[LAK] Ti3VO8 (C2/m): calculated band gap = 0.35 eV
[PBE] Al2GaP3 (Cc), +1.2% biaxial strain in the (010) plane: calculated E_g (direct) = 2.019 eV
[MACE-MPA-0 (machine-learned potential)] InO3Sc (R3): frequency of the lowest Γ-point optical mode (negative values denote imaginary frequencies) = 129.8 cm⁻¹
[PBE+U] CaF8Mn2 (I422): highest spin magnetic moment among all atomic sites = 3.840 Bohr magnetons
[PBEsol] low cristobalite (O2Si), +1.5% biaxial strain in the (001) plane (remark: doubtful): frequency of the lowest Γ-point optical mode (negative values denote imaginary frequencies) = 22.90 cm⁻¹
[r2SCAN] rock-salt SSn: longitudinal sound velocity v_l (polycrystalline) = 4.501 km s⁻¹, polycrystalline shear wave velocity = 2.560 km s⁻¹, Debye temperature derived from elastic moduli = 291.6 K [experiment: SSn (Pnma): longitudinal speed of sound = 3715 m/s, or 3.715 km/s (ultrasonic pulse echo), transverse speed of sound = 1701 m/s (ultrasonic pulse echo); SSn (phase not stated): Debye temperature = 270 K (80 K)]
[PBE] MgO2Zn (P3m1), +1.2% uniaxial strain along [0001]: frequency of the lowest Γ-point optical mode (negative values denote imaginary frequencies) = 128.0 cm⁻¹, one-third of the trace of the high-frequency dielectric tensor = 3.769
[PBE] IrO5W (Amm2), +1.6% biaxial strain in the (001) plane: calculated band gap = 0.00 eV
[LDA] h-BN (P63/mmc), +2.25% shear strain between [11-20] and [1-100] (remark: doubtful): hole effective mass (harmonic mean over directions) = 0.935 m_e
[PET-OMat-S (machine-learned potential)] CoNi3PdPt3 (Pmm2): frequency of the lowest Γ-point optical mode (negative values denote imaginary frequencies) = 82.12 cm⁻¹
[PBE] L10 AuNi, spins alternating (110) planes: mean atomic volume = 14.3 A^3/atom
[BLYP] Pb3SrNb2O9 (P-3m1): calculated band gap = 2.62 eV
[vdW-DF-C09] SnMoS4 (P-6m2): frequency of the lowest Γ-point optical mode (negative values denote imaginary frequencies) = 41.47 cm⁻¹
[r2SCAN] K3O8Ta (I-42m), +1.6% biaxial strain in the (001) plane, other dimensions held (remark: doubtful): hole effective mass (harmonic mean over directions) = 4.156 m_e
[PET-OMAD-S (machine-learned potential)] AlLuP2 (P3m1) (remark: without LO-TO splitting): top zone-centre optical mode = 406 cm⁻¹
[GLLB-SC] Ga3InSe4 (Cm), +1.6% biaxial strain in the (100) plane: average electron effective mass = 0.12 m_e